Simulation summary

1. monolayer CdCl2 on monolayer GaSe (parallel, AbbA BcA stacking), site letters run upward, cations lowercase and anions uppercase, layers constrained to equal in-plane lattice constants: HSE06-D3(BJ) on r2SCAN+rVV10 geometries (remark: not checked against measurements) electrostatic potential step (vacuum above minus below) 64.1 mV
2. AbC BcA-stacked parallel MgCl2-on-HfS2 heterobilayer, site letters run upward, cations lowercase and anions uppercase, layers constrained to equal in-plane lattice constants: HSE06-D3(BJ) on r2SCAN+rVV10 geometries (remark: not checked against measurements) electrostatic potential step (vacuum above minus below) 41.4 mV
3. AbbA BccB-stacked GaSe-type Ga2SSe bilayer, upper layer S-Ga-Ga-Se and lower layer Se-Ga-Ga-S from the bottom, bottom-up stacking notation, uppercase anions: rev-vdW-DF2 (remark: not checked against measurements) electrostatic potential step (vacuum above minus below) -8.7 mV, interlayer shear mode of rigid layers 15.3 cm-1, interlayer breathing mode of rigid layers 27.2 cm-1, mean electrostatic potential at the upper layer's atoms minus the lower's -9.4 mV
4. a 6-layer stack of WSe2 in AbA BcB CaC AbA CaC AbA stacking, sites lettered from the bottom, anions in capitals: HSE06-D3(BJ) on r2SCAN+rVV10 geometries (remark: not checked against measurements) electrostatic potential step (vacuum above minus below) -136.7 mV, out-of-plane 2D polarization (positive upward) -1.21 pC/m
5. heterobilayer of antiparallel GaSe-type AlSe stacked on HfSe2 in the AbC BaaB configuration, site letters run upward, cations lowercase and anions uppercase, layers constrained to equal in-plane lattice constants: optB86b-vdW (remark: not checked against measurements) electrostatic potential step (vacuum above minus below) 0.5 mV, interlayer shear mode of rigid layers 11.7 cm-1, interlayer breathing mode of rigid layers 28.2 cm-1
6. bilayer of HfSSe (S-Hf-Se from the bottom) on GaSe midway between AbbA BaC and AbbA CbA stacking, site letters run upward, cations lowercase and anions uppercase, layers constrained to equal in-plane lattice constants: HSE06-D3(BJ) on r2SCAN+rVV10 geometries (remark: not checked against measurements) electrostatic potential step (vacuum above minus below) -63.7 mV
7. bilayer WSSe with the S–S interface (Se–W–S/S–W–Se) and AbA BcB stacking, biaxial strain ε = -2%, site order: bottom to top, uppercase = anion: rev-vdW-DF2 (remark: not checked against measurements) electrostatic potential step (vacuum above minus below) -66.8 mV, interlayer shear mode of rigid layers 16.3 cm-1, interlayer breathing mode of rigid layers 27.6 cm-1, splitting of the top two valence bands at K 71 meV, mean electrostatic potential at the upper layer's atoms minus the lower's -65.4 mV
8. bilayer of GaSe-type Ga2SSe (Se-Ga-Ga-S from the bottom) on GaSe in AbbA BccB stacking, site letters run upward, cations lowercase and anions uppercase, layers constrained to equal in-plane lattice constants: HSE06-D3(BJ) on r2SCAN+rVV10 geometries (remark: not checked against measurements) electrostatic potential step (vacuum above minus below) -232.5 mV
9. a parallel bilayer of GaSe-type AlTe in AbbA BccB stacking, sites lettered from the bottom, anions in capitals: r2SCAN+rVV10 (remark: not checked against measurements) electrostatic potential step (vacuum above minus below) -19.1 mV, mean electrostatic potential at the upper layer's atoms minus the lower's -21.4 mV, electron transfer from the lower layer to the upper 0.69 ×10¹² cm⁻²
10. bilayer of α-In2Se3-type Al2Se3 (fourfold side down) midway between AbBcA BcCaB and AbBcA CaAbC stacking, bottom-up stacking notation, uppercase anions: rev-vdW-DF2 (remark: not checked against measurements; rough, as the gap is nearly or fully closed) electrostatic potential step (vacuum above minus below) -3299.7 mV
11. bilayer of HfSSe (S-Hf-Se from the bottom) in AbC BcA stacking, bottom-up stacking notation, uppercase anions: HSE06-D3(BJ) on r2SCAN+rVV10 geometries (remark: not checked against measurements) electrostatic potential step (vacuum above minus below) -105.4 mV
12. a bilayer of SnSSe (S-Sn-Se from the bottom) on GaSe in AbbA BaC stacking, sites lettered from the bottom, anions in capitals, strained to a common lattice: HSE06-D3(BJ) on r2SCAN+rVV10 geometries (remark: not checked against measurements) electrostatic potential step (vacuum above minus below) 260.7 mV